Computed values

orthorhombic NbRh2Hg (Fmmm) was studied in PBEsol, where its calculated band gap equals 0.00 eV.
Within PET-MAD-S 1.6 (machine-learned potential), ZrTaSi (I4/mmm) (+1.5% shear strain between [001] and [100]) is found to have a lowest optical phonon at the zone centre (negative if imaginary) of 132.2 cm⁻¹.
Within HSE06, rhombohedral Mo2N (R-3m) (external pressure of 8 GPa) is found to have a lowest optical phonon at the zone centre (negative if imaginary) of 139.6 cm⁻¹.
Within r2SCAN, rhombohedral CsCaN3O6 (R3) is found to have a volume of 15.4 Å³/atom.